Simulation summary

| Compound | Space group | Case | Theory | Remark | Result |
|---|---|---|---|---|---|
| HfZrBi(110) surface | I4mm | 7.9 Å slab | r²SCAN+SOC | - | average DOS within approximately ±0.2 eV of the Fermi level 1.094 states/eV per atom |
| W2TiSi2C5 | R3m | neutral Ti antisite on the W site (site 2 of 2), calculated in a cell of 40 atoms | r²SCAN | - | average outward relaxation of the first-neighbor shell around the defect 0.054 Å; maximum host-atom displacement Δr_max 0.071 Å |
| NiAs-type TiSe | P63/mmc | Zn substituting for Ti, 1 in 18 | r²SCAN | - | lattice parameter a 3.489 Å; unit cell dimension c 6.634 Å; average distance from the dopant site to its 6 nearest neighbors 2.620 Å; volumetric strain based on volume per atom 1.924 % |
| ScTaO4 | P2/m | nanosheet, 3-layer-thick film | HISS+SOC | - | IP 9.80 eV |
| TaRhCoZn | F-43m | - | r²SCAN | - | lattice parameter a 6.049 Å |
| Ti3Co2Al3 | P-62m | (10-10) surface, 17.4 Å film | r²SCAN | - | surface energy γ 2.57 J/m² |
| hexagonal HgO | - | substitutional Tl impurity at the Hg site, 1 of 12 replaced | HSE | doubtful: it includes the strain energy of another functional's geometry | substitution energy E_sub 0.35 eV |
| Ti2Nb2CN3(010) surface | C2/m | 4.6 Å slab | HSE | - | average DOS within approximately ±0.2 eV of the Fermi level 0.365 states/eV per atom |